SnGeSb2SeTe4 [Cm] by PET-OMat-S (machine-learned potential) (remark: doubtful: the cell and its end members may not have kept one structure) → ΔH_mix relative to Ge2Sb2SeTe4 (Cm) and Sn2Sb2SeTe4 (Cm) 5.671 meV/atom